Ga2TaSbO8 (#65), at 300 K / DFT-r2SCAN / frequency below which heat is carried (50%) 91 cm-1 / frequency below which heat is carried (90%) 258 cm-1